Calculated properties

When Ti4CuGa5 [P4/m] is calculated with r²SCAN, the volume per atom is 15.1 Å3/atom. We ran r²SCAN on Sc2AuZn [P4/mmm, #123] and found that its net magnetization is 0.00 Bohr magnetons per atom. When Os2Si [Pnma] is calculated with r²SCAN, the volume per atom is 13.3 Å3/atom. When Cd32AlSe8S24 [Cm] (no spin) is calculated with r2SCAN+rVV10, the volume per atom is 25.8 Å3/atom. When the (105) facet of Mg5Se4S [Immm, #71] is calculated with r²SCAN, the E_vac − E_VBM is 5.64 eV. When PbSBr [C2/m, #12] is calculated with r2SCAN+rVV10, the compression modulus is 38 GPa. When ScHf2Sb [Cmcm, #63] is calculated with r²SCAN, the crystal elongation from the Wulff construction is 1, the ECS flatness is 1.5, the fraction of the Wulff shape covered by the predominant {hkl} family is 40 %, the Wulff-shape surface energy Σγ_hkl A_hkl/ΣA_hkl is 1.31 J m⁻², the formation energy of a 5-nanometer particle is -0.350 eV/atom and the particle sphericity from the Wulff construction is 0.89. When Sm2Ru [Pnma, #62] is calculated with r²SCAN (remark: 4f levels left out), the calculated bandgap energy is 0.00 eV. We ran r²SCAN on NbW4 [C2/m, #12] and found that its density is 16.97 g/cm³, its signed distance to the hull of all other phases (positive above) is 9 meV per atom, its cohesive energy (E_coh) is 7.71 eV/atom and its density of states at the Fermi energy is 0.36 per eV per atom. When the (10-1) facet of Sn5Te6 [C2/m, #12] is calculated with r²SCAN, the work function Φ is 4.73 eV. When Mg2Ga2Se3S2 [P-3m1, #164] is calculated with r2SCAN+rVV10, the compression modulus is 42 GPa. When Ni5Ir [C2/m, #12] is calculated with r²SCAN, the compression modulus is 236 GPa.